Calculated properties

Mo(110) slab with a p(2×1) array of O adatoms in threefold-coordinated hollows (½ monolayer), C atom (in C2H5O; bonded to 3 H and C) of reacted SiMe3(OEt) (split into C3H9Si (on O) and C2H5O (on Mo)), coverage 0.89 per nm² by PBEsol ΔSCF on r²SCAN+rVV10 geometries (remark: not checked against measurements; other products may be lower) -> core-level C 1s binding-energy shift (relative to C bonded to 3 H and C in gaseous SiMe3(OEt), after adding the adsorbate-free surface's work function) -0.42 eV
Ru(0001), with a quarter layer of O in hcp hollows (2×2), C atom (bonded to 3 F and C; one of 2 alike) of intact adsorbed hexafluoroacetylacetone (enol), coverage 0.99 per nm² by r²SCAN ΔSCF on r²SCAN+rVV10 geometries (remark: not checked against measurements) -> core-level C 1s binding-energy shift (relative to C bonded to 3 F and C in gaseous Hhfac, 1.32, 1.34, 1.35 and 1.54 Å from its heavy neighbours, after adding the adsorbate-free surface's work function) -2.31 eV, initial-state part of the C 1s shift (relative to C bonded to 3 F and C in gaseous Hhfac, 1.32, 1.34, 1.35 and 1.54 Å from its heavy neighbours, after adding the adsorbate-free surface's work function) 0.03 eV, final-state (screening) part of the C 1s shift (relative to C bonded to 3 F and C in gaseous Hhfac, 1.32, 1.34, 1.35 and 1.54 Å from its heavy neighbours, after adding the adsorbate-free surface's work function) -2.34 eV
clean (0001) face of Al2O3 in the alpha phase, C atom (bonded to 3 H and N; C-N 1.45 Å) of intact adsorbed ZrCp(NMe2)3, coverage 0.73 per nm² by r²SCAN ΔSCF on r²SCAN+rVV10 geometries (remark: not checked against measurements; partly dissociated, with a bond stretched by over 18%; at best metastable, as a reacted form is lower) -> core-level C 1s binding-energy shift (relative to C bonded to 3 H and N in gaseous ZrCp(NMe2)3) 0.21 eV, initial-state part of the C 1s shift (relative to C bonded to 3 H and N in gaseous ZrCp(NMe2)3) 1.15 eV, final-state (screening) part of the C 1s shift (relative to C bonded to 3 H and N in gaseous ZrCp(NMe2)3) -0.94 eV
bare (110) face of RuAl, C atom (bonded to 2 H and 2 C; one of 2 alike) of intact adsorbed BuSH, coverage 1.00 per nm² by r²SCAN ΔSCF on r²SCAN+rVV10 geometries (remark: not checked against measurements; at best metastable, as a reacted form is lower; the hole is probably overscreened in this small cell; a charge-transfer final state, so the main line may lie higher) -> core-level C 1s binding-energy shift (relative to C bonded to 2 H and 2 C in gaseous BuSH, 1.52 and 1.53 Å from its heavy neighbours, after adding the adsorbate-free surface's work function) -0.51 eV, final-state (screening) part of the C 1s shift (relative to C bonded to 2 H and 2 C in gaseous BuSH, 1.52 and 1.53 Å from its heavy neighbours, after adding the adsorbate-free surface's work function) -1.65 eV
α-cristobalite SiO2(101) surface with 4.9 single silanol groups per nm², C atom (in C8H19N2OW; bonded to N and 3 C; one of 2 alike) of the adsorbed product of the step O-W(NtBu)2(NMe2)* + H2O → O-W(NtBu)2(OH)* + HNMe2 (earlier: W(NtBu)2(NMe2)2 binds at O-H and loses NMe2 as HNMe2), coverage 0.61 per nm² by HSE06 ΔSCF on r²SCAN+rVV10 geometries (remark: not checked against measurements; the product may have lower forms) -> core-level C 1s binding-energy shift (relative to C bonded to N and 3 C in gaseous W(NtBu)2(NMe2)2) 0.16 eV
clean m-HfO2(-111), C atom (bonded to O and Mo; one of 5 alike) of intact adsorbed Mo(CO)6, coverage 0.76 per nm² by HSE06 ΔSCF on r²SCAN+rVV10 geometries (remark: not checked against measurements) -> core-level C 1s binding-energy shift (relative to C bonded to O and Mo in gaseous hexacarbonylmolybdenum) -1.39 eV
(111) surface of iridium with 25% of its fcc hollows occupied by oxygen in a 2×2 superstructure, C atom (in CH3; bonded to 3 H, and to O of the surface) of reacted AlHMe2 (split into CH3Al (on Ir and O), H (on Ir) and CH3 (on O)), coverage 0.98 per nm² by RPBE ΔSCF on r²SCAN+rVV10 geometries (remark: not checked against measurements; other products may be lower) -> core-level C 1s binding-energy shift (relative to C bonded to 3 H and Al in gaseous AlHMe2, after adding the adsorbate-free surface's work function) 1.39 eV
bare (100) face of TiN, C atom (bonded to H, C and N; 3.0 Å above the adsorbate-free surface's top heavy atom) of intact adsorbed imidazole, coverage 0.86 per nm² by RPBE ΔSCF on r²SCAN+rVV10 geometries (remark: not checked against measurements; the hole is probably overscreened in this small cell) -> core-level C 1s binding-energy shift (relative to C bonded to H, C and N in gaseous imidazole, 1.37 and 1.37 Å from its heavy neighbours, after adding the adsorbate-free surface's work function) -1.89 eV